First-principles data

InGaZnO₄ (amorphous, low density, 5.53 g/cm³), In atom (bonded to 4 O; 3.78 Å from the defect) at interstitial H (charge -1; as a hydroxyl; nearest metals Zn at 2.5 Å, Zn at 2.5 Å, Zn at 2.7 Å, Zn at 3.2 Å and Zn at 3.6 Å)
functional: LAK on r2SCAN geometries
remark: such values missed their lab check, which had only other elements; a learned potential made the glass; it may ionize in a larger cell; metals trap two of the electrons, and in HSE06 such forms are almost never as stable as charge +1; includes a lasting rearrangement of the glass
C_Q(¹¹⁵In): -195 MHz